Compound & Space group & Case & Theory & Result \\
\hline
hexagonal Ru7Rh5 & #187 & substitutional Ag on the Rh site (Ag(Rh)) (next to 12 Rh), 20% Ag substitution & LDA & density of electronic states g(E) within roughly 0.4 eV on either side of the Fermi level 0.962 states/eV per atom \\
Ti2Nb2CN3 & P4mm & - & LDA & density of electronic states g(E) within roughly 0.4 eV on either side of the Fermi level 0.444 states/eV per atom \\
SrPdAg4 & F-43m & neutral Pd-on-Ag antisite, 24-atom cell & SOGGA & density of electronic states g(E) within roughly 0.4 eV on either side of the Fermi level 0.304 states/eV per atom \\
monoclinic Pt2Te3 & #12 & - & HSE & density of electronic states g(E) within roughly 0.4 eV on either side of the Fermi level 0.243 states/eV per atom \\
monoclinic Fe3Co3PdNi9 & #6 & - & r2SCAN+rVV10 & density of electronic states g(E) within roughly 0.4 eV on either side of the Fermi level 0.779 states/eV per atom; spin polarisation of the electronic states near the Fermi level -66.35 %; largest single-site spin moment (m_max) 3.134 μ_B \\
cubic AgCu4Sn & #216 & - & WC & density of electronic states g(E) within roughly 0.4 eV on either side of the Fermi level 0.372 states/eV per atom \\
monoclinic Ca2LaYAl4Si4 & #12 & - & GGA-PBEsol & density of electronic states g(E) within roughly 0.4 eV on either side of the Fermi level 0.420 states/eV per atom; VRH shear modulus G 50.92 GPa; isotropic Young's modulus in the Voigt–Reuss–Hill (VRH) scheme 122.8 GPa; maximum zone-centre vibrational frequency of the computational cell 457.8 1/cm; alloy formation enthalpy from the P-3m1 parent compounds CaLaAl2Si2 and CaYAl2Si2 4.645 meV per atom; Poisson's ratio (Hill) 0.206 \\
rhombohedral ZrCo3B2 & #166 & substitutional Ti on the Zr site (Ti(Zr)) (site 1 of 2), 1 in every 6 substituted & LDA & density of electronic states g(E) within roughly 0.4 eV on either side of the Fermi level 0.589 states/eV per atom \\